* WNb2C2Si (P63/mmc): PET-OMat-S (machine-learned potential) (remark: without LO-TO splitting) highest Γ-point phonon frequency 640 cm-1
* SrZn2F6 (C2/m), +2.4% biaxial strain in the (001) plane, other dimensions held: r2SCAN meta-GGA (remark: without LO-TO splitting) highest Γ-point phonon frequency 451 cm-1
* CaKSb (P63/mmc): PET-OMAD-S (machine-learned potential) (remark: without LO-TO splitting) highest Γ-point phonon frequency 173 cm-1
* ZnSiAs2 (Pna21): r2SCAN meta-GGA (remark: without LO-TO splitting) highest Γ-point phonon frequency 408 cm-1